Calculated properties

[LDA] Ge2Ga2Te5 (#164) (remark: doubtful: it includes the strain energy of another functional's geometry): formation energy from the elements = -0.12 eV atom⁻¹
[PBEsol] BaZn2F6 (#164): formation energy from the elements = -2.66 eV atom⁻¹
[LDA] NbTaCSi (#160) (remark: doubtful: it includes the strain energy of another functional's geometry): formation energy from the elements = -0.44 eV atom⁻¹
[PBEsol] Nb3AsP2 (Cm), Cm order with 50% unlike pairs: formation energy from the elements = -0.99 eV atom⁻¹
[r2SCAN] ZrSiO4 (#115): formation energy from the elements = -2.77 eV atom⁻¹; vs measured: ZrSiO4 (phase not stated): formation enthalpy -2033.4 kJ/mol (298 K)
[r2SCAN+D3(BJ)-ATM] rhombohedral double perovskite Ba2BiTaO6: formation energy from the elements = -2.81 eV atom⁻¹
[MACE-MPA-0+D3(BJ) (machine-learned potential)] NaLiNb2Se6 (R3): formation energy from the elements = -0.73 eV atom⁻¹
[PBEsol] Pb3SnTi2O9 (#65): formation energy from the elements = -2.09 eV atom⁻¹
[PBE] HfMo2N3 (#164): formation energy from the elements = -0.69 eV atom⁻¹
[LDA] SnZn2Se2Te (#156) (remark: doubtful: it relaxed to a cell whose proportions differ from the given one's by over 8%): formation energy from the elements = -0.31 eV atom⁻¹
[PBE+U] Ba3CoGe5O14 (#150): formation energy from the elements = -2.45 eV atom⁻¹
[LDA] TaSbO5 (P2/m) (remark: doubtful: it includes the strain energy of another functional's geometry): formation energy from the elements = -2.32 eV atom⁻¹
[PET-MAD-S 1.6 (machine-learned potential)] ordered CdS0.25Se0.25Te0.5 (#10): formation energy from the elements = -0.52 eV atom⁻¹
[PBE] Ag4PdAuSn2 (Pm) (remark: doubtful: it includes the strain energy of another functional's geometry): formation energy from the elements = -0.09 eV atom⁻¹
[LDA] LiPbTiH6 (#216) (remark: doubtful: it includes the strain energy of another functional's geometry): formation energy from the elements = -0.03 eV atom⁻¹
[PBEsol] Pb3ZrTi2O9 (#99): formation energy from the elements = -2.41 eV atom⁻¹
[LAK] BaPbTiSnO6 (#40) (remark: doubtful: it includes the strain energy of another functional's geometry): formation energy from the elements = -2.55 eV atom⁻¹
[optB88-vdW] ordered PtS0.5Se1.5 (#12) (remark: doubtful: it relaxed to a cell whose proportions differ from the given one's by over 8%): formation energy from the elements = -0.41 eV atom⁻¹
[SevenNet-0 (machine-learned potential)] Pb4C3Ge (P-43m): formation energy from the elements = 1.37 eV atom⁻¹
[MACE-MPA-0 (machine-learned potential)] RuCoInAl (#99): formation energy from the elements = -0.21 eV atom⁻¹
[RPBE+D3] Si3As4 (#159) (remark: doubtful: it includes the strain energy of another functional's geometry): formation energy from the elements = 0.12 eV atom⁻¹
[PET-OMat-S (machine-learned potential)] ordered Sn0.5Ge0.5 (#119): formation energy from the elements = 0.16 eV atom⁻¹
[RPBE+SOC] Pt3PdSi4 (#6) (remark: doubtful: it includes the strain energy of another functional's geometry): formation energy from the elements = -0.57 eV atom⁻¹
[SevenNet-l3i5 (machine-learned potential)] Sn5Ge4Si (R3m): formation energy from the elements = 0.06 eV atom⁻¹
[MACE-MPA-0 (machine-learned potential)] ordered PbSe0.2Te0.8 (#139): formation energy from the elements = -0.45 eV atom⁻¹
[LDA] InLiTe (#62) (remark: doubtful: it includes the strain energy of another functional's geometry): formation energy from the elements = -0.58 eV atom⁻¹
[vdW-DF-C09] In4GaSb2As3 (R3m): formation energy from the elements = -0.11 eV atom⁻¹
[PBE] ordered CuS0.8Te0.2 (#8): formation energy from the elements = -0.19 eV atom⁻¹
[SevenNet-0+D3(BJ) (machine-learned potential)] Zr2O3Te (#25): formation energy from the elements = -2.48 eV atom⁻¹
[LDA] Li3Zn2SbO6 (#12): formation energy from the elements = -2.03 eV atom⁻¹
[LDA] Hf3V2CN4 (#166): formation energy from the elements = -1.66 eV atom⁻¹
[PBE] TiMo2B6 (#166): formation energy from the elements = -0.58 eV atom⁻¹